## Ba2ScNbO6 (C2/m), in the unit cell of Sr2ScNbO6
r2SCAN results
static k value: 32.2
measured: unstrained Ba2ScNbO6 (phase not stated): static permittivity 35.7 (ceramic, microwave)

## KAlSe2 (C2)
PBEsol results
static k value: 8.3

## LiYS2 (I41/amd)
PBEsol results
static k value: 20.3

## CsLi2BiBr6 (R-3)
r2SCAN+D4 results
static k value: 9.0